Calculated properties

r²SCAN predicts that orthorhombic Sr12Co4MnGa6IrAs6O18 (C222) has a maximum on-site magnetic moment of 3.06 μ_B, a saturation magnetic polarisation J_s of 0.00 T, a magnitude of the spin polarization at the Fermi level of 0.00 % and an energy of the lowest non-ferromagnetic order relative to the ferromagnetic state of -11 meV per magnetic atom.
the RPA on the bulk modulus (on r²SCAN's orbitals) gives monoclinic Cu2MgSiTeSe3 (Cm) a B_0 (RPA) of 60 GPa.
r²SCAN gives Ni2NbSi (P21) a theoretical density of 8.00 g/cc, an energy above the convex hull of competing phases of 58 meV/atom, an E_coh of 5.68 eV per atom and a density of states at the Fermi level of 0.69 per eV per atom.
r²SCAN gives CaTi2O5 (P42/mnm) (no spin) a theoretical density of 3.88 g/cc and an E_coh of 6.52 eV per atom.
r²SCAN gives trigonal AgZn5C3 (P3) a V/N of 13 Å³/atom.
r²SCAN gives the (10-1) surface of La3Mg6Sb7O28 (P-1) (remark: may be polar) a surface energy per unit area of 1.4 J m-2.
r²SCAN gives hexagonal Fe2Ga (P6_3/mmc) a V/N of 13 Å³/atom.
GGA-PBEsol gives NaSrNb3Te3O18 (P-3m1) a V/N of 13 Å³/atom.
PBEsol+DMFT at 600 K with a fixed double counting, paramagnetic gives TiMn2 (P63/mmc) (double counting: fixed, bands: pbesol, kelvin: 600) a charge gap of the paramagnetic DMFT solution of 0.0 eV, a m*/m_band (DMFT) of 1.90, a DMFT electronic specific heat coefficient per formula unit of 25.3 mJ/(mol K²), a DMFT long-time local moment along one axis in the paramagnetic state, maximum over sites of 1.00 μ_B and a maximum root-mean-square z component of the instantaneous local moment in DMFT of 2.34 μ_B.
r²SCAN gives a (111)-oriented surface of β-W-type Nb3In a surface energy per unit area of 2.0 J m-2.
r²SCAN gives tetragonal Co3Ni4 (I4/mmm) a maximum on-site magnetic moment of 2.00 μ_B, a saturation magnetic polarisation J_s of 1.33 T, a magnitude of the spin polarization at the Fermi level of 61 % and an energy of the lowest non-ferromagnetic order relative to the ferromagnetic state of 24 meV per magnetic atom.
G0W0@r²SCAN (with r²SCAN's spin-orbit coupling added) predicts that Hg2SnS4 (P-42m) has a computed minimum direct band gap (G0W0+SOC) of 1.77 eV and a computed offset of the smallest direct gap above the band gap in G0W0 with SOC of 0.00 eV.
r²SCAN gives monoclinic Li3YCo2Zr2N6 (Cm) a G of 100 GPa and an elastic modulus of 245 GPa.
r²SCAN predicts that WFe3Pd4 (I4/mmm) has a G of 92 GPa and an elastic modulus of 238 GPa.
r²SCAN+U gives CoGaNbO6 (P312) a theoretical density of 5.93 g/cc and an energy above the convex hull of competing phases of 120 meV/atom.
r²SCAN+U predicts that monoclinic Li8Mn3Sn4O15 (C2/m) has a G of 56 GPa and an elastic modulus of 143 GPa.